Formula & Case & Theory & Remark & Result \\
\hline
InGaZnO$_4$ (amorphous, quench rate = 270 K/ps) & Ga atom (with a share of the trapped electrons; neighbours O at 1.91, 1.92 and 1.95 Å; nearest metal Ga at 2.54 Å; 4.11 Å from the defect) at an O vacancy holding one H (charge -1; as H on metal; the missing O was bonded to 1 In, 1 Ga and 2 Zn; nearest metals Ga at 1.9 Å, In at 2.2 Å, Zn at 2.2 Å, Zn at 2.7 Å and Zn at 3.6 Å) & HSE06 on r²SCAN geometries & such values missed their lab check; a learned potential made the glass; it may ionize in a larger cell; metals trap two of the electrons, and in HSE06 such forms are almost never as stable as charge +1 & ⁷¹Ga quadrupole coupling C_Q (eQV_zz/h) -25.0 MHz; EFG asymmetry parameter η 0.24 \\
amorphous In-Ga oxide (In:Ga = 1:1) & Ga atom (bonded to 5 O at 1.89 to 2.14 Å), defect-free, quenched sample 4 & HSE06 on r²SCAN geometries & such values missed their lab check; a learned potential made the glass & ⁷¹Ga quadrupole coupling C_Q (eQV_zz/h) -18.8 MHz \\
amorphous oxide with a metal composition of In:Ga:Zn = 2:1:2 & Ga atom (bonded to 4 O; 3.70 Å from the defect) at interstitial H (charge -1; as H on metal; nearest metals Zn at 1.7 Å, In at 1.8 Å, In at 2.4 Å, In at 3.1 Å and Zn at 3.6 Å) & r²SCAN & such values missed their lab check; a learned potential made the glass; usually not the lowest form at this charge & ⁷¹Ga quadrupole coupling C_Q (eQV_zz/h) -13.0 MHz; EFG asymmetry parameter η 0.60 \\
amorphous oxide with a metal composition of In:Ga:Zn = 1:4:1 & Ga atom (bonded to 5 O; 3.53 Å from the defect) at interstitial H (charge +1; as a hydroxyl; nearest metals In at 2.4 Å, Ga at 2.5 Å, Ga at 2.6 Å, Ga at 2.8 Å and Ga at 3.0 Å) & LAK on r²SCAN geometries & such values missed their lab check; a learned potential made the glass & ⁷¹Ga quadrupole coupling C_Q (eQV_zz/h) -15.5 MHz \\
am-Ga$_2$O$_3$ & Ga atom (with a share of the trapped electrons; neighbours O at 1.85, 1.92 and 1.97 Å; nearest metal Ga at 2.41 Å; 2.47 Å from the defect) at interstitial H (charge -1; as a hydroxyl; nearest metals Ga at 2.4 Å, Ga at 2.5 Å, Ga at 2.5 Å, Ga at 2.6 Å and Ga at 2.9 Å) & r²SCAN & such values missed their lab check; a learned potential made the glass; metals trap two of the electrons, and in HSE06 such forms are almost never as stable as charge +1 & ⁷¹Ga quadrupole coupling C_Q (eQV_zz/h) -30.0 MHz; EFG asymmetry parameter η 0.70 \\
amorphous Ga-Zn oxide (Ga:Zn = 2:1) & Ga atom (bonded to 5 O; 2.71 Å from the defect) at interstitial H (charge +1; as a hydroxyl; nearest metals Ga at 2.4 Å, Zn at 2.5 Å, Ga at 2.7 Å, Ga at 2.8 Å and Zn at 2.8 Å) & r²SCAN & such values missed their lab check; a learned potential made the glass & ⁷¹Ga quadrupole coupling C_Q (eQV_zz/h) -15.8 MHz; EFG asymmetry parameter η 0.20 \\
amorphous oxide with a metal composition of In:Ga:Zn = 1:2:1 & Ga atom (bonded to 4 O; 3.93 Å from the defect) at interstitial H (charge -1; as H on metal; nearest metals Zn at 1.7 Å, In at 2.0 Å, In at 2.6 Å, Zn at 3.0 Å and Ga at 3.1 Å) & LAK on r²SCAN geometries & such values missed their lab check; a learned potential made the glass; usually not the lowest form at this charge & ⁷¹Ga quadrupole coupling C_Q (eQV_zz/h) 20.6 MHz \\
amorphous In-Ga-Zn oxide (In:Ga:Zn = 3:2:1) & Ga atom (bonded to 4 O; 3.85 Å from the defect) at an O vacancy (charge 0; the missing O was bonded to 2 In and 2 Ga; nearest metals In at 1.9 Å, Ga at 2.2 Å, In at 2.3 Å, Ga at 2.4 Å and In at 2.9 Å) & HSE06 on r²SCAN geometries & such values missed their lab check; a learned potential made the glass; the sign means little, as η is near 1 & ⁷¹Ga quadrupole coupling C_Q (eQV_zz/h) -15.9 MHz \\